## BeHg$_{4}$S$_{4}$Se in #160
r2SCAN0 results
calculated smallest direct gap: 1.252 eV

## ordered Si$_{0.5}$Ge$_{0.5}$ in #187, under +3.6% shear between [0001] and [11-20]
DFT (PBEsol) results
calculated smallest direct gap: 0.500 eV

## PbHg$_{3}$S$_{4}$ in #121
WC results
calculated smallest direct gap: 1.380 eV

## ScSb3Se2Te4 in R3m
hybrid DFT (HSE06) results
calculated smallest direct gap: 0.476 eV